PBEsol gives Lu4Ag2LiCuS8 in Cm (remark: doubtful) an electron effective mass m* of 0.78 m₀. LDA predicts that Mg3Cd2O5 in Immm (+3% biaxial strain parallel to (001), zero out-of-plane strain) has an electron effective mass m* of 0.22 m₀. PBE gives LiICl2 in R-3m an electron effective mass m* of 1.89 m₀. PW91 gives TiSi3O8 in Cmmm (remark: doubtful) an electron effective mass m* of 1.93 m₀.